Calculations on a Ga atom (bonded to 4 O; 3.37 Å from the defect) at an O vacancy holding one H (charge -1; as H on metal; the missing O was bonded to 1 In and 2 Zn; nearest metals Zn at 1.2 Å, In at 1.9 Å, Zn at 2.1 Å, Ga at 3.1 Å and Zn at 3.7 Å) in low-density non-crystalline InGaZnO₄ (mass density 5.53 g/cm³) with r²SCAN (remark: such values missed their lab check; a learned potential made the glass; metals trap two of the electrons, and in HSE06 such forms are almost never as stable as charge +1; includes a lasting rearrangement of the glass; the sign means little, as η is near 1) yield a ⁷¹Ga QCC (C_Q) of -19.5 MHz and a quadrupolar asymmetry of 0.93.